Computed values

Crystal & Space group & System & Functional & Remark & Cleavage energy [J/m^2] \\
\hline
monoclinic Sn$_{4}$S$_{5}$Se$_{3}$ & Pm, #6 & atomically thin sheet, layer count 1 & PBE+D3(BJ) & - & 0.34 \\
Janus SnSSe & - & atomically thin sheet, 2 ML & PET-MAD-S 1.6+D3(BJ) (machine-learned potential) & - & 0.31 \\
1T-NbSe$_{2}$ & - & atomically thin sheet, 2 ML & PBE+D3(BJ) & - & 0.64 \\
tetragonal FeS & P4/nmm, #129 & atomically thin sheet, 4 ML & DFT-LDA & doubtful & 0.29 \\